Task: estimate the DFT (PBEsol) result for orthorhombic Ba3In2Ge2 in Immm.
Answer: lowest q = 0 optical phonon frequency ν_opt (minus sign if imaginary) 41.60 cm-1

Task: estimate the B3LYP result for high-pressure clinoenstatite (MgSiO3) in C2/c.
Answer: calculated largest spacing between adjacent energy levels near the Fermi level 7.062 eV and calculated E_gap (HOMO-LUMO) 7.062 eV
Experimentally, MgSiO3 (enstatite, Pbca) has a band gap of 8.8 eV (300 K, normal-incidence specular reflectance).

Task: estimate the r²SCAN+rVV10 result for the (100) surface of Ni7Al in I4/mmm (8.7 Å film).
Answer: net magnetization 0.50 μ_B/atom

Q: What does r2SCAN meta-GGA give for Zn substituting for As (3-fold site) in Ca3Cu2Mn2As4 in P-3m1 (1 in 12)?
A: The a is 4.192 angstrom, the lattice parameter c is 14.92 angstrom, the average distance from the impurity site to the 3 nearest atoms is 2.419 angstrom and the volume change per atom is 0.394 %.

Task: estimate the DFT (PBEsol) result for monoclinic ordered Cd0.8Zn0.2S0.6Se0.4 in Cm.
Answer: heat of formation -0.63 eV per atom

Task: estimate the MACE-MPA-0 (machine-learned potential) result for tetragonal MgLa2Zn4Si3 in P-4m2.
Answer: heat of formation -0.42 eV per atom

Q: What does r²SCAN+rVV10 give for a Sb-on-Te substitution (site 2 of 4) in trigonal TiMo2Se2Te4 in P3m1 (sublattice concentration 1/16)?
A: The a is 3.515 angstrom, the lattice parameter c is 21.16 angstrom, the average distance from the impurity site to the 3 nearest atoms is 2.770 angstrom and the volume change per atom is -0.405 %.

Q: What does HSE06 hybrid DFT give for a (100) slab of tetragonal Sr2Ca2Bi2S in I4/mmm (7.8 Å thin film)?
A: The calculated VBM–CBM gap is 0.00 eV.